Computed values

Pb7Sc3 in Cmmm, No. 65
functional: PET-OMat-S (machine-learned potential)
Voigt–Reuss–Hill shear modulus: 14.28 GPa
E_VRH: 39.07 GPa
isotropic Poisson ratio (VRH): 0.368
longitudinal acoustic velocity (polycrystalline average): 2.665 km s⁻¹
transverse sound velocity vt of the polycrystalline aggregate: 1.217 km s⁻¹
Debye temperature from elastic constants: 135.6 K

Cu3PdMg2 in R-3m, No. 166
functional: EAM (force field)
Voigt–Reuss–Hill shear modulus: 35.81 GPa
E_VRH: 96.51 GPa
elastic tensor component C11: 150.2 GPa
elastic tensor component C12: 79.22 GPa
elastic tensor component C13: 81.29 GPa
elastic tensor component C33: 167.8 GPa